Calculated properties

formula & space group & system & theory & result & lab value \\
\hline
BaAgInP2 & C2/m & neutral Ba vacancy, 30-atom cell & HSE & theoretical widest gap in the density of states around EF 0.548 eV; theoretical gap between the highest occupied and lowest unoccupied levels 0.000 eV & - \\
In₂Al₆P₅As₃ & #156 & - & HSE & theoretical widest gap in the density of states around EF 1.505 eV; theoretical gap between the highest occupied and lowest unoccupied levels 1.505 eV & - \\
Cd2Hg2ZnS5 & F222 & Al substituting for Hg, 1 in 6 & GGA-PBEsol & theoretical widest gap in the density of states around EF 0.564 eV; theoretical gap between the highest occupied and lowest unoccupied levels 0.000 eV & - \\
SbTeCl & - & neutral antimony vacancy defect in a sheet, 36 atoms per supercell & r²SCAN & theoretical widest gap in the density of states around EF 1.098 eV; theoretical gap between the highest occupied and lowest unoccupied levels 0.275 eV & - \\
HgZnSe2 & I-42d & Ag substituting for Zn, 1 in 8 & HSE & theoretical widest gap in the density of states around EF 0.777 eV; theoretical gap between the highest occupied and lowest unoccupied levels 0.000 eV & - \\
HfSn₃S₆Se₂ & #12 & - & DSH & theoretical widest gap in the density of states around EF 1.470 eV; theoretical gap between the highest occupied and lowest unoccupied levels 1.470 eV & - \\
WMoS₃Se & #187 & - & HSE06+D3(BJ) & theoretical widest gap in the density of states around EF 0.904 eV; theoretical gap between the highest occupied and lowest unoccupied levels 0.904 eV & - \\
rock-salt NaCl & Fm-3m & neutral Cl vacancy, 32-atom cell & HSE06@PBE & theoretical widest gap in the density of states around EF 4.734 eV; theoretical gap between the highest occupied and lowest unoccupied levels 0.862 eV; net magnetic moment of the simulation cell (spin only) 1 Bohr magnetons; maximum atom-resolved spin moment 0.015 Bohr magnetons & undoped NaCl (Fm-3m): band gap 8.8 eV (single crystal, approximate, from Wannier-Mott exciton series limit) \\
Cd4Hg2Se5Te & P3m1 & - & HSEsol & theoretical widest gap in the density of states around EF 0.235 eV; theoretical gap between the highest occupied and lowest unoccupied levels 0.235 eV & - \\
Hf₂TiS₆ & - & sheet & HSE & theoretical widest gap in the density of states around EF 1.634 eV; theoretical gap between the highest occupied and lowest unoccupied levels 1.634 eV & - \\
Sn₂O₃ & - & antimony-for-tin substitution (6-fold site) in a sheet, substituted fraction x = 1/12 & r²SCAN & theoretical widest gap in the density of states around EF 1.224 eV; theoretical gap between the highest occupied and lowest unoccupied levels 0.475 eV & - \\
Al5P3As2 & Cm & - & GGA-PBEsol & theoretical widest gap in the density of states around EF 1.332 eV; theoretical gap between the highest occupied and lowest unoccupied levels 1.332 eV & - \\
ZrNCl & - & carbon-for-nitrogen substitution in a sheet, substituted fraction x = 1/8 & HSEsol & theoretical widest gap in the density of states around EF 2.301 eV; theoretical gap between the highest occupied and lowest unoccupied levels 0.000 eV & - \\
kesterite Cu₂ZnSnS₄ & - & silicon-for-tin substitution, 20% Si doping & DD-r2SCANH & theoretical widest gap in the density of states around EF 1.567 eV; theoretical gap between the highest occupied and lowest unoccupied levels 1.567 eV & - \\
SnGe3O8 & Pmmm & Al substituting for Ge (site 3 of 3), 1 in 9 & HSE & theoretical widest gap in the density of states around EF 2.704 eV; theoretical gap between the highest occupied and lowest unoccupied levels 0.000 eV; maximum atom-resolved spin moment 0.148 Bohr magnetons & - \\
Mg₃V₂O₈ & #64 & bromine-for-oxygen substitution (site 1 of 3), substituted fraction x = 1/16 & AM05 & theoretical widest gap in the density of states around EF 2.556 eV; theoretical gap between the highest occupied and lowest unoccupied levels 0.224 eV & undoped Mg3V2O8 (Cmce): optical gap 3.85 eV (fundamental absorption boundary, optical absorption) \\